| compound | space group | method | remark | enthalpy of formation [eV/atom] |
|---|---|---|---|---|
| Ag5Cu4 | Fmmm, #69 | DFT-HSE06 | doubtful: it includes the strain energy of another functional's geometry | 0.04 |